{"formula": "CdGePAs", "sg": "Cc", "xc": "hybrid DFT (HSE06)", "calculated direct gap E_g,dir [eV]": 1.022}